DFT results

* NiAs-type MgTe in P63/mmc, -3% biaxial strain in the (11-20) plane: DFT-PBEsol energy relative to the unstrained cell 13.40 meV/atom, mean in-plane stress, positive in tension -2.813 GPa
* trigonal CdHg₅Te₆ in P3m1, uniaxially strained by +1.6% along [0001]: hybrid DFT (HSE06) energy relative to the unstrained cell 1.523 meV/atom, uniaxial stress, positive in tension 0.882 GPa
* rhombohedral In₄AlN₅ in R3m: optPBE-vdW (remark: without LO-TO splitting) top optical phonon 722 cm⁻¹
* tetragonal TaNb₂Pd₃ in P4/mmm: HISS computed band gap 0.00 eV